| formula | case | theory | isotropic ¹³C hyperfine coupling a [MHz] | axial ¹³C hyperfine coupling b (A∥ = a + 2b) [MHz] | net spin on the atom (in its Voronoi cell) [electrons] | net s spin on the atom (in its PAW sphere) [electrons] | net p spin on the atom (in its PAW sphere) [electrons] |
|---|---|---|---|---|---|---|---|
| 4H-silicon carbide | scandium–fluorine defect pair (Sc_Si–F_C), 4H polytype, charge +1, spin 1/2, on the hexagonal site of C and the quasi-cubic site of Si, about Cs symmetry, nucleus: C with 4 Si at 1.86 to 1.90 Å, 1.86 Å from the atom with the most spin, mean of 2 alike | DFT-HSE06 | 6.33 | 3.80 | 0.036 | 0.001 | 0.014 |